First-principles data

Formula, Space group, System, Functional, Result
LaCo2Al2, P4/nmm, (001) surface, r2SCAN, surface energy per unit area 0.4 J m⁻²
monoclinic NaTi2Ta2N5, #12, -, PBEsol, modulus of rigidity (G) 170 GPa; elastic modulus (E) 416 GPa
SrAl2C2, Pnma, -, HSE06, calculated Eg (direct) 1.95 eV; calculated band gap with SOC 1.95 eV
orthorhombic KMo2(PO4)3, #19, -, r²SCAN+U, V/N 14 Å³ per atom
trigonal KNaGa2O(BO3)2, #163, -, r2SCAN, enthalpy of formation -2.3 eV/atom
trigonal KVTeO6, #163, -, r2SCAN, crystal density 3.88 g/cc; energy above the convex hull of competing phases 53 meV atom⁻¹; crystal binding energy relative to isolated atoms 4.57 eV/atom
RuRh3P3, Pnma, -, r2SCAN, enthalpy of formation -0.7 eV/atom
hexagonal Ge3Si9N16, #174, -, r2SCAN, bulk modulus B 240 GPa